Computed values

Compound, Method, Electron capture barrier height [eV]
calcium in Ga19In17N36 of thickness 10 nm, HSE06 configuration-coordinate curves, 0.256
calcium in Ga28In8N36 of thickness 10 nm, "HSE06 configuration-coordinate curves, with band edges from PBE+U shifted to HSE06", 0.799